Simulation summary

According to DFT (PBE), CuMgS2 (P-6m2) has a magnetic moment of 0.08 μB per atom.

At the HSEsol level, WVN2 (P4/mmm) (remark: doubtful) shows a magnetic moment of 0.19 μB per atom.

According to DFT (r2SCAN), Mn2Ir4HgGe (R-3m) (on the lattice of Mn2Co4HgGe) has a magnetic moment of 1.02 μB per atom.

At the PBE+U level, Cs3Mn2O8V (P-3m1) shows a magnetic moment of 0.43 μB per atom.